DFT results

Q: What does optB88-vdW//r2SCAN+rVV10 give for tricarbonyl(2,3-dimethylbutadiene)ruthenium adsorbed on a full inhibitor layer of ethanol (bound by EtOH → C2H5O* + ½ H2; 5.7 per nm²), less one molecule per cell, on bare ruthenium(0001) (1.57 nm² of surface per supercell) (remark: not checked against measurements; it binds more strongly between the inhibitors)?
A: The adsorption energy of the intact molecule, negative when bound is -0.54 eV.

Task: estimate the rev-vdW-DF2//r2SCAN+rVV10 result for HfCl4 adsorbed on a full inhibitor layer of trimethoxy(phenyl)silane (bound by SiPh(OMe)3 → SiC9H13O3* + ½ H2; 1.3 per nm²) on bare W(110) (1.48 nm² cell) (remark: not checked against measurements; the inhibitors move aside, over an unknown barrier).
Answer: adsorption energy of the intact molecule, negative when bound -1.33 eV

Q: What does optB88-vdW//r2SCAN+rVV10 give for (cyclopentadienyl)tris(dimethylamido)hafnium adsorbed on a full inhibitor layer of hexanethiol (bound by HexSH + OH* → C6H13S* + H2O; 4.2 per nm²), less one molecule per cell, on amorphous HfO2 with 6.7 OH per nm² (1.19 nm² cell) (remark: not checked against measurements; one patch of a glass that a learned potential made; the reference layer relaxed to a lower form)?
A: The adsorption energy of the intact molecule, negative when bound is -1.26 eV.

Task: estimate the HSE06-D3(BJ)//r2SCAN+rVV10 result for tetrakis(dimethylamido)hafnium adsorbed on a full inhibitor layer of 1,2,4-triazole (bound by triazole + NH2* → C2H2N3* + NH3; 3.4 per nm²), less one molecule per cell, on amorphous Si₃N₄, surface groups: 4.3 NH₂/nm² + 4.3 NH/nm² (1.16 nm² of surface per supercell) (remark: not checked against measurements; one patch of a glass that a learned potential made; the slab has a lower form).
Answer: adsorption energy of the intact molecule, negative when bound -1.17 eV

Task: estimate the optB88-vdW//r2SCAN+rVV10 result for (ethylcyclopentadienyl)(pyrrolyl)ruthenium adsorbed on a full inhibitor layer of acetic acid (bound by AcOH + OH* → C2H3O2* + H2O; 3.4 per nm²), less one molecule per cell, on amorphous SiO2 with 4.1 OH per nm² (1.45 nm² cell) (remark: not checked against measurements; one patch of a glass that a learned potential made; the slab has a lower form).
Answer: adsorption energy of the intact molecule, negative when bound -1.31 eV

Q: What does optB88-vdW//r2SCAN+rVV10 give for dicarbonyl(methylcyclopentadienyl)(nitrosyl)molybdenum adsorbed on bare copper(111) (0.88 nm² of surface per supercell) (remark: not checked against measurements)?
A: The adsorption energy of the intact molecule, negative when bound is -0.80 eV.

Task: estimate the r2SCAN+rVV10 result for methoxo(methyl)bis(methylcyclopentadienyl)hafnium adsorbed on a-Ta₂O₅ with a surface OH coverage of 4.7 per nm² (1.27 nm² of surface per supercell) (remark: not checked against measurements; one patch of a glass that a learned potential made; the adsorbed molecule has a nearly broken bond; the slab has a lower form).
Answer: adsorption energy of the intact molecule, negative when bound -1.95 eV

Q: What does optB88-vdW//r2SCAN+rVV10 give for MoF6 adsorbed on a full inhibitor layer of butanethiol (bound by BuSH → C4H9S* + ½ H2; 5.6 per nm²), less one molecule per cell, on bare TiN(100) (1.78 nm² cell) (remark: not checked against measurements; it binds more strongly between the inhibitors; the adsorbed precursor is ionized, so this holds only at about one per cell; the reference layer relaxed to a lower form)?
A: The adsorption energy of the intact molecule, negative when bound is -1.12 eV.

Task: estimate the optB88-vdW//r2SCAN+rVV10 result for H2 adsorbed on Al₂O₃ (amorphous, 7.2 OH/nm²) with the adsorbate from Ru(dmbd)(CO)₃ → Ru(dmbd)(CO)₂* + CO (1.11 nm² of surface per supercell) (remark: not checked against measurements; one patch of a glass that a learned potential made; the slab has a lower form).
Answer: adsorption energy of the intact molecule, negative when bound -0.14 eV